HfTiN2 [P4/mmm], (110) slab, 6.5 Å film by MACE-MPA-0 (machine-learned potential) → surface energy 1.34 J m⁻²
PtNiGeSi [Pmc2_1], (010) slab, 17.7 Å film by DFT (PBEsol) → surface energy 1.97 J m⁻²
TiNiGe2 [Pmn2_1], (100) slab, 3.9 Å film by DFT (PBEsol) → surface energy 1.27 J m⁻²
GeSc2SeTe3 [Imm2], (010) slab, 8.7 Å film by DFT (PBEsol) → surface energy 0.38 J m⁻²